DFT results

short-circuited Ru(0001)/Hf0.5Zr0.5O2(111)/Ru(0001) capacitor with a polar Pca2_1 film, 6 cation planes thick, ordered alloy, hcp Ru strained to fit the film, abrupt single-domain model, polarization counted from cubic fluorite, with Ta in place of the metal of the electrode's first plane at its top interface, polarized toward the top interface, at the interface that the polarization points away from
functional: r2SCAN+rVV10
remark: not checked against measurements; the film became distorted at an interface
N_contacts/A for Hf(film)–Ru(electrode): 15.5 per nm²
shortest Hf(film)–Ru(electrode) distance: 2.98 Å
average Hf(film)–Ru(electrode) contact distance: 3.41 Å